{"formula": "tungsten carbide", "sg": "P-6m2", "case": "unsupported (0001) film with a thickness of 1.85 nm, made, 13-atomic-layer slab, W termination on both surfaces, 300 K, current ∥ [11-20]", "xc": "PBEsol + non-self-consistent spin-orbit coupling on rescaled r2SCAN geometries", "remark": "not checked against measurements", "G_ball/W (ΔE_F = -0.2 eV) [G₀/nm]": 10.1, "G_ball/W (ΔE_F = -0.1 eV) [G₀/nm]": 9.71, "G_ball/W (ΔE_F = +0.1 eV) [G₀/nm]": 7.89, "G_ball/W (ΔE_F = +0.2 eV) [G₀/nm]": 8.12}
{"formula": "quartz (silica)", "sg": "P3221", "case": "fluorine at the oxygen position adjacent to fluorine at the oxygen position, charge +1, spin 1/2, about C1 symmetry, nucleus: Si with 2 O at 1.58 Å and 2 F at 1.59 to 1.86 Å, 2.84 Å from the atom with the most spin", "xc": "DD-PBE0 on HSE06 geometries", "remark": "this charge is never the stable one", "atomic spin population (Voronoi partitioning) [electrons]": 0.209}
{"formula": "rock-salt Al0.67Sc0.33N with 6.25% Hf substitution and 2.08% compensating cation vacancies (both per cation site)", "case": "stress-free, Al28Sc16Hf3N48 SQS supercell, one configuration", "xc": "r2SCAN+rVV10", "remark": "not checked against measurements", "a-axis lattice constant [Å]": 4.255}
{"formula": "wurtzite zinc oxide", "sg": "P63mc", "case": "gallium at the zinc position adjacent to a missing zinc atom, charge +1, spin 1, about Cs symmetry, nucleus: O with 4 Zn at 1.95 to 1.99 Å, 3.02 Å from the atom with the most spin, mean of 2 alike", "xc": "HSE06", "¹⁷O Fermi contact term [MHz]": -2.27, "¹⁷O axial hyperfine parameter b with A∥ = a + 2b [MHz]": -3.12, "nuclear quadrupole coupling constant of ¹⁷O [MHz]": -0.67, "η": 0.36, "atomic spin population (Voronoi partitioning) [electrons]": 0.033, "s-orbital spin population in the atom's PAW sphere [electrons]": 0.001}
{"formula": "HfF4(100)", "case": "reaction Hf* + 4 F* + H(Me2amd)(g) → Hf vacancy + HfF3(Me2amd)(g) + HF(g) (Me2amd = N,N'-dimethylacetamidinate) at a top Hf atom (originally bonded to 6 F), 1.52 nm² cell", "xc": "HSE06-D3(BJ)//r2SCAN+rVV10", "remark": "r2SCAN+rVV10 missed its lab check on which materials etch", "overall reaction energy, normalised to the number of atoms removed [eV]": 3.36}
{"formula": "magnesium oxide", "sg": "Fm-3m", "case": "cobalt at the magnesium position, ground-state structure at each charge state q", "xc": "HSEsol", "remark": "the supercell may bias an open shell's anisotropy; not checked against measurements", "one third of the trace of the isotropic elastic dipole tensor, Tr(P)/3, in the 0 charge state (positive if the defect expands the lattice) [eV]": 0.4}
{"formula": "Pt_2/GaN(10-10) (clean surface)", "case": "without surface reaction", "xc": "rev-vdW-DF2", "remark": "the same calculation in r2SCAN+rVV10 missed its lab check", "energy of the heaped or upright form less the flat-lying form [eV]": 1.66}
{"formula": "Ge–Cl bond-breaking reaction of Ge(OH)3-Cl with HF in water", "case": "3 extra explicit H2O, [etchant] = 1 M, associative pathway", "xc": "ωB97M-V/SMD//B3LYP-D4", "remark": "this method missed its lab check; the change with temperature is unreliable", "ΔG‡(80 °C, largest rise from reactants or any earlier minimum) [kJ mol⁻¹]": 43.8, "common logarithm of the transition-state theory (TST) rate per bond per second in 1 molar etchant at 80 °C": 6.4}
{"formula": "polar orthorhombic (Pca21) Hf0.5Zr0.5O2", "case": "clamped to the polar phase's (001) plane at +3% biaxial strain, in its own lowest orientation, one quasi-random Hf16Zr16O64 cell", "xc": "LDA", "remark": "not checked against measurements", "relative energy with respect to the ferroelectric Pca2_1 film [meV per formula unit]": -19.0}
{"formula": "2H-aluminum nitride", "case": "missing aluminum atom adjacent to an interstitial hydrogen atom, charge 0, Cs symmetry, local vibrational mode: the highest of 3, mainly a stretch of N-H", "xc": "r2SCAN", "remark": "the ground state's spin is unsure", "ν_anh(0→1) of the uncoupled mode [cm-1]": 3184, "anharmonic wavenumber of the first overtone [cm-1]": 6204, "anharmonically corrected fundamental band position after H-to-D exchange [cm-1]": 2356, "anharmonic H/D frequency ratio": 1.352, "relative frequency shift due to anharmonicity Δν_anh/ν_harm [%]": -4.8}
{"formula": "Si(001)-(2×1)-H surface with the in-plane lattice strained +3.0% from its unstrained value", "case": "reaction BH3(g) + H* → BH2* + H2(g) (exchange with a surface group; the two bonds swap partners) at a surface Si atom, surface supercell of 2.51 nm²", "xc": "RPBE//r2SCAN+rVV10", "remark": "not checked against measurements; a higher saddle may lie on the way; the saddle covers only a later part of the step", "activation barrier from the adsorbed state [eV]": 0.64, "transition-state energy relative to the separated reactants [eV]": 0.14, "reverse activation energy from the adsorbed products [eV]": 0.03, "E_a,overall incl. desorption (largest energy increase from any state to a later one) [eV]": 0.64}
{"formula": "ruthenium monosilicide", "sg": "Pm-3m", "case": "native silicon interstitial", "xc": "LAK + defect scattering theory", "remark": "not checked against measurements; may not be converged with the cell's size", "dρ_0/dc (c → 0) [μΩ cm per at.%]": 18.4}
{"formula": "InGaZnO4 (amorphous, quench rate = 3 K/ps)", "case": "O atom (bonded to 1 In and 3 Zn at 2.03 to 2.33 Å), defect-free, melt-quenched sample 5", "xc": "r2SCAN with semicore states", "remark": "such values missed their lab check; a learned potential made the glass", "electric quadrupole coupling constant C_Q of the O-17 nucleus [MHz]": -2.26}
{"formula": "gas-phase ion-pair dissociation e⁻ + SiF2ClBr → SiFClBr⁺ + F⁻ + e⁻", "xc": "ωB97M-V//ωB97X-D3(BJ)", "remark": "not checked against measurements", "thermodynamic threshold (T = 0 K) [eV]": 11.31}
{"formula": "H3PO4-mediated Si–O bond hydrolysis in Si(OSiH3)2(OH)–OSiH3 (SiO2 cluster model) in water", "case": "3 extra explicit H2O, [etchant] = 1 M, associative pathway", "xc": "r2SCAN-D4/SMD//B3LYP-D4", "remark": "this method missed its lab check", "ΔG_RC relative to isolated reactants (T = 25 °C) [kJ mol⁻¹]": 25.6, "free energy of the Si–O bond-forming transition state TS1 relative to the isolated reactants at 25 °C [kJ mol⁻¹]": 54.7, "relative Gibbs energy of the intermediate adduct (25 °C, separated reactants taken as zero) [kJ mol⁻¹]": 53.0, "Gibbs free energy of TS2 (Si–O bond cleavage with 2 H transfers) relative to the separated reactants at 25 °C [kJ mol⁻¹]": 57.1, "G(product complex) − G(separated reactants) at 25 °C [kJ mol⁻¹]": 17.5}
{"formula": "bare W(110) slab", "case": "benzaldehyde adsorbed, supercell area of 1.13 nm²", "xc": "r2SCAN+rVV10", "E_ads of the molecule (negative = bound) [eV]": -4.88}
{"formula": "surface-hydroxylated m-HfO2(-111) (2.3 OH_t and 2.3 OH_br per nm²)", "case": "surface O atom (bonded to 3 Hf, and to Ti of the adsorbate; 1.3 Å below the adsorbate-free surface's top heavy atom) beside the adsorbed product of the step O-H* + Ti(OiPr)4 → O-Ti(OiPr)3* + iPrOH, θ = 0.76 nm⁻²", "xc": "HSE06 ΔSCF on r2SCAN+rVV10 geometries", "remark": "its lab check passed, but had no case like this; the product may have lower forms", "O 1s core-level binding energy (CLBE, from the surface's pre-adsorption vacuum level, aligned to one measured peak) [eV]": 535.14, "O 1s binding energy shift relative to the substrate peak [eV]": -0.06}
{"formula": "oxygen vacancy close to the interface between amorphous SiO2 and (-201) β-Ga2O3", "case": "1.0 Å into the β-Ga2O3 from interface 1, total charge +1, reaction: H in the O vacancy → the vacancy + H on a nearby anion", "xc": "HSE06", "remark": "one path at one site in one model; not checked against measurements", "forward barrier height [eV]": 2.00, "back-reaction barrier, E_b,rev [eV]": 0.46, "reaction energy ΔE_r (E_FS − E_IS) [eV]": 1.54}
{"formula": "LuNiB4 (lutetium nickel boride)", "sg": "Pbam", "case": "r²SCAN geometry, c < a < b setting", "xc": "r2SCAN + Boltzmann transport with a constant relaxation time", "remark": "this method missed its lab check on Hall coefficients for a constant mean free path; the mean Hall coefficient's sign depends on the scattering that is assumed; so anisotropic that a polycrystal's value can lie far from the mean", "ordinary Hall coefficient for B ∥ a and ω_cτ ≪ 1 at 295 K (R_H < 0 for electrons) [×10⁻¹⁰ m³/C]": -0.254, "normal Hall coefficient at 295 K (low field along b, negative for n-type conduction) [×10⁻¹⁰ m³/C]": -0.618, "low-field ordinary Hall coefficient R_H at 295 K for B ∥ c [×10⁻¹⁰ m³/C]": 3.78, "orientationally averaged weak-field ordinary Hall coefficient at 295 K [×10⁻¹⁰ m³/C]": 0.970}
{"formula": "wurtzite Zn0.67Mg0.33O:Sn with 2.08% cation-site substitution and 2.08% of cation sites vacant for charge compensation", "case": "stress-free, one Zn30Mg16SnO48 SQS, homogeneous ferroelectric reversal along the path through the layered-hexagonal nonpolar reference", "xc": "HSE06 on r2SCAN+rVV10 geometries", "remark": "not checked against measurements", "switching barrier E_b [meV per formula unit]": 35.3}
{"formula": "SiH on the (0001) surface of ruthenium precovered with 11.8 fluorine atoms per nm²", "case": "A = 1.02 nm²", "xc": "rev-vdW-DF2", "remark": "an adsorbed state may be short-lived", "net QTAIM charge on the adsorbate [e]": 0.94, "Δφ on adsorption [eV]": -0.33, "highest harmonic vibrational frequency of the adsorbate [cm-1]": 2177}
{"formula": "GaF3(01-12) + 1 GaF3 unit", "case": "reaction Ga* + 3 F* + 2 Hhfac(g) → GaF(hfac)2(g) + 2 HF(g) at the added Ga atom (originally bonded to 6 F), cell area 2.01 nm²", "xc": "r2SCAN+rVV10", "remark": "this method missed its lab check on which materials etch", "overall reaction energy, normalised to the number of atoms removed [eV]": 1.92}
{"formula": "the gas-phase reaction CrCp(CO)2(NO) → CrCp(CO)(NO) + CO", "xc": "a collision-limit estimate on r2SCAN-D4//PBE0-D3(BJ)", "remark": "not checked against measurements; a ground state's spin is unsure", "upper-limit estimate of log10(k_∞ / s⁻¹) at T = 200 °C": -3.3, "upper-limit estimate of log10(k_∞ / s⁻¹) at T = 300 °C": 0.6, "upper-limit estimate of log10(k_∞ / s⁻¹) at T = 400 °C": 3.3}
{"formula": "an isolated pair of neutral Li and C atoms", "case": "lowest electronic state found, classical scattering by the repulsive part of the potential, by centre-of-mass energy", "xc": "scalar-relativistic PBE0", "remark": "not checked against measurements", "cross section for momentum transfer at an energy of 100 eV [Å²]": 0.745, "cross section for momentum transfer at an energy of 300 eV [Å²]": 0.322, "cross section for momentum transfer at an energy of 1000 eV [Å²]": 0.101, "cross section for momentum transfer at an energy of 3000 eV [Å²]": 0.0259}
{"formula": "RhSi", "sg": "P213", "case": "Si on Rh's site", "xc": "RPBE + defect scattering theory", "remark": "not checked against measurements; only the initial slope, as a whole at.% may add far less; may not be converged with the cell's size", "dρ_0/dc (c → 0) [μΩ cm per at.%]": 619}
{"formula": "MoSi2 (C11b), (112)[1-10] symmetric tilt GB, Ru on Mo site", "case": "1 solute atom per 0.82 nm²", "xc": "r2SCAN", "remark": "not checked against measurements", "solute segregation energy to the energetically preferred site from a substitutional site in bulk MoSi2 (negative if bound) [eV]": -0.44}
{"formula": "gaseous TiCl3(acac)", "case": "name: (acetylacetonato)trichlorotitanium", "xc": "binary-encounter-Bethe (BEB) theory on Hartree-Fock orbitals with an ωB97M-V threshold", "remark": "not checked against measurements; Hartree-Fock's electronic state may differ from DFT's", "total EI cross section (70 eV) [Å²]": 24.7, "total EI cross section (100 eV) [Å²]": 24.4, "total EI cross section (200 eV) [Å²]": 19.8, "total EI cross section (500 eV) [Å²]": 11.8, "total EI cross section (1000 eV) [Å²]": 7.18}
{"formula": "gas-phase dissociation MgH(OEt) → Mg(OEt) + H", "xc": "B2GP-PLYP-D3(BJ)//ωB97X-D3(BJ)", "remark": "not checked against measurements", "BDE(0 K) [eV]": 2.86}
{"formula": "second intermediate in the aqueous cleavage of the Si-Si bond of Si(SiH3)2(OH)-SiH3 (a cluster model of silicon) by water", "case": "4 further explicit waters, in pure water, associative path; at this point: adduct", "xc": "ωB97M-V/SMD//B3LYP-D4", "Si(central)–Si(leaving) Wiberg index": 0.82, "q_IAO(central Si) [e]": 0.71, "IAO atomic charge on the departing Si atom [e]": 0.20}
{"formula": "the transition state of the gas-phase ligand exchange WF6 + TiCl4 → WClF5 + TiCl3F", "case": "singlet path, step 2 of 2", "xc": "ωB97X-D3(BJ)", "magnitude of the imaginary wavenumber [cm-1]": 30, "sum of Hirshfeld atomic charges Σq over the fragment from reactant 1 [e]": -0.03}
{"formula": "the reaction NH3* → NH2* + H* on Ir(111) precovered with 3.1 acac per nm²", "case": "1.61 nm² cell, acac: acetylacetonate", "xc": "RPBE//rev-vdW-DF2", "remark": "the layer rearranges into a lower form than its reference; the layer has a lower arrangement that the search missed; the search may have missed a lower arrangement of the layer", "E_a of the reverse step, with the products adsorbed apart as the reference [eV]": 0.59}
{"formula": "monoclinic zirconia", "sg": "P21/c", "case": "osmium at the zirconium position, spin state with total moment 1 μB for defect charge -1 and 0 μB for defect charge -2", "xc": "r2SCAN", "offset ΔQ of the potential energy curve minima for charge states -1 and -2 [amu^½ Å]": 4.19, "largest atom displacement on changing charge state, -1/-2 [Å]": 0.25}